Within hybrid DFT (HSE06), a Co atom occupying a La lattice site (Co_La) in hexagonal La2O3 (net spin 5 μB at charge +3 and 6 μB at charge +2) (remark: the same atoms are lower as another defect; may be a broken-symmetry spin state; the spin is unsure; from an extrapolated curve; such values missed their lab check) is found to have a Franck–Condon relaxation energy in charge state +3 after a vertical transition from charge state +2 of 1.00 eV and a Huang–Rhys factor for lattice relaxation after the charge-state change +2 → +3, evaluated in charge state +3 of 44. the Si–Ge oxidation reaction between HO2⁻ and the Si(GeH3)(OH)2–GeH3 molecular cluster model of SiGe in aqueous solution (no further explicit waters, etchant at 1 mol/L, multistep oxidation) was studied in ωB97M-V/SMD//B3LYP-D4 (remark: this method missed its lab check; with so few waters the separated reactants lie too high, so the etchant seems too reactive), where its relative Gibbs energy of the pre-reactive complex (25 °C, separated reactants as zero) equals -27.1 kJ/mol, its ΔG‡(TS1) vs. separated reactants (Si–O formation + H transfer, 25 °C) equals 3.6 kJ/mol, its Gibbs free energy change for forming the intermediate adduct from the separated reactants at 25 °C equals -40.1 kJ/mol, its ΔG(isolated reactants → TS2) at 25 °C (Ge-O formation, Si-Ge and O-O cleavage and H transfer in TS2) equals -16.5 kJ/mol and its Gibbs free energy of the product complex relative to the separated reactants at 25 °C equals -498.1 kJ/mol. Within ωB97M-V/SMD//B3LYP-D4 with no outer waters, aqueous [Fe(C2HO4)(H2O)4]⁺ (octahedral, quintet, ligand bound by 2 carboxyl O, protonated at carboxyl O; ligand, in any protonation state: oxalate) is found to have an IAO partial charge of Fe of 1.44 e, a Knizia IAO charge on the oxalate ligand of -0.80 e, an average H2O ligand charge (IAO) of 0.09 e, an IAO partial charge of the most positively charged hydrogen atom of 0.443 e and a N_α − N_β on Fe of 3.79. Within r2SCAN ΔSCF on r2SCAN+rVV10 geometries, a surface O atom (bonded to 3 W, and to Ti of the adsorbate; 0.3 Å above the adsorbate-free surface's top heavy atom; one of 2 alike) beside the adsorbed product of the step TiCl4 → TiCl3* + Cl* on W(110), with half a layer of O in threefold hollows (2×1) (coverage 0.88 per nm²) (remark: its lab check passed, but had no case like this; the product may have lower forms) is found to have a BE(O 1s) relative to the Fermi edge with single-line experimental calibration of 531.16 eV. A Sc atom occupying a Zr lattice site paired with a C atom occupying an O lattice site (Sc_Zr–C_O) in m-ZrO2 (charge 0, spin 1/2, on the O site with 3 Zr at a mean 2.09 Å, about C1 symmetry, nucleus: O with 3 Zr at 2.01 to 2.11 Å, 2.82 Å from the atom with the most spin) was studied in hybrid DFT (HSE06) (remark: this charge is never the stable one), where its ¹⁷O isotropic hyperfine coupling constant equals -7.07 MHz, its electron–nuclear dipolar coupling constant T for ¹⁷O (A∥ = A_iso + 2T) equals -2.45 MHz, its electric quadrupole interaction constant eQV_zz/h of O-17 equals 0.92 MHz, its quadrupole asymmetry parameter equals 0.71, its integrated spin magnetization in the atom's Voronoi volume equals 0.014 electrons and its l = 0 projected spin population in the atom's PAW sphere equals 0.001 electrons. Within HSE06//r2SCAN+rVV10, the reaction O(g) → O(surface) on Ge(100)-(2×1) whose dimer atoms each bear one H, after 0.8 O per nm² have adsorbed (1.28 nm² cell) (remark: r2SCAN+rVV10 missed its lab check on metals) is found to have a mean energy change of the reaction on going from zero to this coverage of -5.14 eV. Within r2SCAN with semicore states, an O atom (bonded to 2 In and 1 Ga at 1.83 to 2.14 Å) in amorphous In-Ga-Zn-O (In:Ga:Zn = 1:4:1) (defect-free, quenched sample 7) (remark: such values missed their lab check; a learned potential made the glass) is found to have a ¹⁷O quadrupole coupling constant (C_Q) of 5.50 MHz. Within ωB97M-V//ωB97X-D3(BJ), the gas-phase ligand exchange Hf(CH3)3I + Al(CH3)3 → Hf(CH3)4 + Al(CH3)2I (remark: not checked against measurements) is found to have an enthalpy change of the reaction at 298 K of 38.4 kJ/mol, a reaction free energy ΔG at 100 °C and 1 bar of 37.3 kJ/mol, a reaction free energy ΔG at 200 °C and 1 bar of 36.5 kJ/mol, a reaction free energy ΔG at 300 °C and 1 bar of 35.5 kJ/mol and a reaction free energy ΔG at 400 °C and 1 bar of 34.5 kJ/mol.